Calculated properties

compound	space group	system	theory	remark	result
In4NPAs2	Pm, #6	Sb_{P} defect, 1 in 4	r²SCAN+D4	-	substitutional energy 0.95 eV
FeHf4	-	film with its surfaces parallel to the (100) planes, about 12 Å thick	HSE06	-	theoretical band-gap energy 0.00 eV
Sn4Cu2Ag	-	film with its surfaces parallel to the (10-11) planes, about 7 Å thick (on the ordered crystal's own axes), with Al for the outermost Sn	PBEsol	-	N(E) within ~0.2 eV of EF 0.345 states/eV per atom
BaGe7P12	R-3, #148	-	r²SCAN	-	average volume per atom 21.8 Å³ per atom
MnCuYTe3	Cmcm, #63	isolated sheet, 1 layer	r²SCAN+rVV10	-	theoretical band-gap energy 0.00 eV
Ga2Cu3Y	P6_3/mmc, #194	-	PET-OMAD-S (machine-learned potential)	-	average volume per atom 15.6 Å³ per atom
Cu3SbSe4	I-42m	Ga substituting for Cu (site 2 of 2), 1 in 12	N12	doubtful: it includes the strain energy of another functional's geometry	substitutional energy -0.42 eV
ordered V3Sn0.5Ge0.5	Pm-3, #200	Zn_{Ge} defect, 1 in 4	HSE06	-	N(E) within ~0.4 eV of EF 0.832 states/eV per atom
GaZr4Hf2Sb2	Amm2, #38	-	r²SCAN	-	mean Zr–neighbor distance (11 nearest neighbors) 3.168 Å
W6Ta	R-3, #148	(10-10) surface plane, 10.3 Å film	r²SCAN+D3(BJ)	-	N(E) within ~0.2 eV of EF 0.632 states/eV per atom
CoRhP	P4/nmm, #129	-	r²SCAN	-	N(E) within ~0.4 eV of EF 0.785 states/eV per atom
Ni2La2GeSi	P4mm, #99	-	PBEsol	-	N(E) within ~0.4 eV of EF 0.844 states/eV per atom
In6N2P3Sb	Pm, #6	Si_{P} defect (site 2 of 3), 1 in 6	r²SCAN	-	N(E) within ~0.4 eV of EF 0.175 states/eV per atom
Co6FeP4	P-6m2, #187	-	PBEsol+DMFT	not the ground state	largest long-lived d-shell local moment in the paramagnetic state 2.415 μ_B; max. d-shell μ_inst 2.636 μ_B
FeNb3Ta2	Cm, #8	-	PET-OMat-S (machine-learned potential)	-	modulus of rigidity (Hill average) 39.55 GPa; VRH Young's modulus 110.9 GPa; Γ-point frequency of the computational cell's topmost phonon branch 223.0 cm^-1; mixing energy relative to Ta5Fe and Nb5Fe in the C2/m structure 11.92 meV atom⁻¹; Hill-averaged Poisson ratio 0.402; longitudinal acoustic velocity (polycrystalline average) 4.613 km s⁻¹
Mo2TaTi2	R-3m, #166	V_{Ti}[0] defect, 35-atom cell	r²SCAN+rVV10	-	N(E) within ~0.4 eV of EF 1.016 states/eV per atom